First-principles data

r2SCAN meta-GGA gives Y2AgO4 (I4/mmm) a real permittivity ε′ at 633 nm of 1.2 and an imaginary permittivity ε″ at 633 nm of 0.27.
r2SCAN + spin-orbit coupling gives K4SiS4 (P42/nmc) a VB spin splitting of 0.00 meV, a spin-splitting parameter α of the valence band of 0.00 eV Å, a spin splitting of the conduction band of 0.00 meV and a k-linear conduction-band spin-splitting coefficient of 0.00 eV Å.
r2SCAN meta-GGA predicts that Rb3Li2PdF9 (P-3m1) has a hole effective mass in the ab plane of 3.7 m₀.
r2SCAN meta-GGA predicts that BaRh3Si2 (Imma) has an elastic stiffness constant C11 of 288 GPa, an elastic stiffness constant C12 of 96.4 GPa, an elastic stiffness constant C13 of 112 GPa, an elastic stiffness constant C22 of 242 GPa, an elastic stiffness constant C23 of 73.3 GPa and an elastic stiffness constant C33 of 240 GPa.
r2SCAN meta-GGA gives ordered Ta1.5Nb0.5W (P4/mmm) a heat of formation of -0.06 eV/atom.
r2SCAN meta-GGA predicts that SrRh2Ga3 (P6/mmm) has a heat of formation of -0.63 eV/atom.
r2SCAN+U predicts that Y2TiVO6 (P21/c) has a number of 4d electrons per yttrium atom in filled states of 1.2, a normalized first moment of the occupied Y 4d projected density of states about the VBM of -5.48 eV, a number of 3d electrons per titanium atom in filled states of 1.9, a normalized first moment of the occupied Ti 3d projected density of states about the VBM of -5.77 eV, a number of 3d electrons per vanadium atom in filled states of 3.4 and a normalized first moment of the occupied V 3d projected density of states about the VBM of -1.39 eV.
r2SCAN meta-GGA gives Ta3Cr (P4/mmm) an unscreened plasma energy of the conduction electrons of 6.53 eV, a lowest principal unscreened plasma frequency of 4.91 eV, an energy of the lowest plasmon mode of 21.99 eV, a −ε′/ε″ (633 nm) of 0.04, a solar absorptance αs (opaque) of 37 % and a luminous transmittance T_lum for a 10 nm thin film of 23 %.
r2SCAN + spin-orbit coupling gives CaMgS2 (P4/mmm) a r2SCAN band gap with spin-orbit coupling of 2.79 eV.
r2SCAN shifted to the HSE06 gap predicts that NaErP4O12 (P21/c) has a n(0) of 1.60, an electronic contribution to the dielectric constant of 2.56, a real refractive index (589 nm) of 1.61, a Δn(λ → ∞) of 0.029, a Δn(589 nm) of 0.030 and a νd of 81.
r2SCAN meta-GGA predicts that AgAl3 (P2/c) has an unscreened plasma energy of the conduction electrons of 8.69 eV, a lowest principal unscreened plasma frequency of 8.39 eV, an energy of the lowest plasmon mode of 15.18 eV, a −ε′/ε″ (633 nm) of 1.0, a solar absorptance αs (opaque) of 17 % and a luminous transmittance T_lum for a 10 nm thin film of 13 %.
r2SCAN meta-GGA predicts that Ti6IrZn (Pm-3) has a D(EF) with spin-orbit interaction of 0.75 per eV per atom and an atomisation energy per atom including spin-orbit effects of 4.83 eV/atom.